crystal & symmetry & system & theory & result \\
\hline
ZrSnTe$_{10}$ & Amm2 & under 2 GPa pressure & MS-B86bl & density of states within about 0.4 eV of the Fermi energy 0.375 states/eV per atom \\
Ru$_6$Zn$_5$Sn & Cmmm & - & r2SCAN meta-GGA & density of states within about 0.4 eV of the Fermi energy 0.838 states/eV per atom; spin polarisation of the electronic states near the Fermi level -42.85 %; highest spin magnetic moment among all atomic sites 1.015 μB \\
MnRu$_2$As & P4/mmm & 120° spiral magnetic order & HSE06 hybrid DFT & density of states within about 0.4 eV of the Fermi energy 0.459 states/eV per atom; highest spin magnetic moment among all atomic sites 3.941 μB \\
Ba5Sr3Ca2Zn2 & I4mm & I4mm order with 53% unlike pairs & r²SCAN+SOC & density of states within about 0.4 eV of the Fermi energy 1.236 states/eV per atom \\
Hf$_2$NbFe$_4$Ge$_4$ & Immm & magnetic ordering: ferromagnetic & DFT (PBEsol) & density of states within about 0.4 eV of the Fermi energy 0.885 states/eV per atom; spin polarisation of the electronic states near the Fermi level -29.46 %; highest spin magnetic moment among all atomic sites 1.226 μB \\
Cu$_2$CrGeSe$_4$ & Pmn2$_1$ & - & GAM & density of states within about 0.4 eV of the Fermi energy 0.405 states/eV per atom; spin polarisation of the electronic states near the Fermi level 94.12 %; highest spin magnetic moment among all atomic sites 3.851 μB \\
NaCl-type CoN & - & - & rMS-RPBEl & density of states within about 0.4 eV of the Fermi energy 0.803 states/eV per atom \\
Ta3ReS8 & P-6m2, hexagonal & ε_biax = +4.5% in the (0001) plane & r²SCAN+D3(BJ) & density of states within about 0.4 eV of the Fermi energy 0.598 states/eV per atom; E$_{strained}$ − E$_{unstrained}$ 63.06 meV atom⁻¹; mean in-plane normal stress in the tension-positive convention 11.05 GPa \\
FeCoMn & Pnma & -1% strain applied along the [010] axis & DFT (PBEsol) & density of states within about 0.4 eV of the Fermi energy 1.196 states/eV per atom; E$_{strained}$ − E$_{unstrained}$ 1.653 meV atom⁻¹; tension-positive uniaxial stress -5.721 GPa \\
ordered Nb$_2$WSi$_{1.5}$Ge$_{0.5}$ & Imma & - & r²SCAN+SOC & density of states within about 0.4 eV of the Fermi energy 0.553 states/eV per atom \\
Zr$_4$Cr$_3$C$_2$N$_5$ & R3m & - & DFT-LDA & density of states within about 0.4 eV of the Fermi energy 0.474 states/eV per atom; spin polarisation of the electronic states near the Fermi level 29.17 %; highest spin magnetic moment among all atomic sites 2.244 μB \\
SrCaPtCuAl4 & C2 & Amm2 order & r²SCAN+SOC & density of states within about 0.4 eV of the Fermi energy 0.402 states/eV per atom \\
Y$_3$ZnGa$_2$ & I4/mmm & I4/mmm configuration, 56% heteroatomic pairs & MS-B86bl & density of states within about 0.4 eV of the Fermi energy 0.570 states/eV per atom \\
ZrMo$_3$S$_2$Te$_6$ & P3m1 & in the TiMo$_3$S$_2$Te$_6$ lattice & HSE06 hybrid DFT & density of states within about 0.4 eV of the Fermi energy 0.247 states/eV per atom \\
CoAlSn & Pnma & - & DFT (PBEsol) & density of states within about 0.4 eV of the Fermi energy 0.570 states/eV per atom \\
Pb$_2$NiO$_3$F & P4/nmm & - & HSE06 hybrid DFT & density of states within about 0.4 eV of the Fermi energy 0.172 states/eV per atom; spin polarisation of the electronic states near the Fermi level 43.49 %; highest spin magnetic moment among all atomic sites 1.203 μB \\